r²SCAN+rVV10 gives the (001) facet of Na3BN2 (space group P21/c) a surface formation energy of 0.7 J/m2.
r2SCAN predicts that the (100) facet of Y3Ge2 (yttrium germanide) (space group P4/mbm) has a surface formation energy of 1.2 J/m2.
r2SCAN gives the (131) facet of W3NiB3 (tungsten nickel boride) (space group Cmcm) (ISPIN = 1) a surface formation energy of 3.3 J/m2.
PBEsol gives the (131) facet of Ti2GeSi3 (space group C2221) a surface formation energy of 1.9 J/m2.
r²SCAN+rVV10 predicts that the (101) facet of BaZrTe3 (barium zirconium telluride) (space group Pnma) (remark: may be polar) has a surface formation energy of 0.6 J/m2.
r2SCAN gives the (01-1) surface of RuBe7Ge8As16 (space group P1) (remark: perhaps lowered by a distortion) a surface formation energy of 0.8 J/m2.
r2SCAN predicts that the (114) facet of Ge2BP (space group I-42d) has a surface formation energy of 1.4 J/m2.
r²SCAN+U predicts that the (100) facet of Nd3Fe3Sc2O12 (neodymium iron scandium oxide) (space group Ia-3d) (remark: may be polar) has a surface formation energy of 1.8 J/m2.
r²SCAN+rVV10 gives the (013) facet of Y2Cu2Zn intermetallic (space group Immm) a surface formation energy of 1.4 J/m2.
r2SCAN predicts that the (010) facet of Cu2HgGeSeS3 (space group Cm) has a surface formation energy of 0.5 J/m2.
r2SCAN predicts that the (111) facet of Sm2Ru5Ga9 intermetallic (space group I4/mmm) has a surface formation energy of 1.6 J/m2.
r2SCAN predicts that the (010) facet of RhBe16Sn15As32 (rhodium beryllium tin arsenide) (space group P2) has a surface formation energy of 1.0 J/m2.